First-principles data

We ran DFT-HSE06 on Ag3BiSe3 in R3c and found that its calculated smallest valence-to-conduction band separation at the same k-point is 1.65 eV. When tetragonal ScGeO(001) surface in P4/nmm is calculated with DFT-r2SCAN, the WF is 4.97 eV. We ran DFT-r2SCAN on Ta7Nb in I4/mmm and found that its modulus of rigidity (G) is 63 GPa and its modulus of elasticity in tension is 171 GPa. When tetragonal HfCuSi in I4/mmm is calculated with DFT-r2SCAN, the D_calc is 9.90 g/cc, the formation energy ΔEcp relative to the most competing phases is -38 meV per atom, the cohesive energy is 5.64 eV atom⁻¹ and the density of states at the Fermi level is 0.28 per eV per atom. We ran DFT-r2SCAN on tetragonal CrAu₄ in I4/m and found that its B0 is 144 GPa. When Cu2ZnSiTe4 in I-4 is calculated with DFT-r2SCAN, the atomic volume is 26.6 Å³/atom. When β-CrPO₄ in Cmcm is calculated with r2SCAN+U, the net magnetization is 0.00 μB/atom. When orthorhombic Pd₂Te(011) surface in Pnma is calculated with DFT-r2SCAN, the specific surface energy is 0.46 J m⁻².